## reaction chd* → cyclo[CH2CHCHCHCHCH]* + H* on Ru(0001) precovered with 2.5 acac per nm², 1.59 nm² cell, acac: acetylacetonate, chd: 1,3-cyclohexadiene
RPBE//rev-vdW-DF2 results
remark: the clean surface's cell may differ in width
difference in gas-referenced transition-state energy between the covered and clean surfaces (covered − clean): 1.29 eV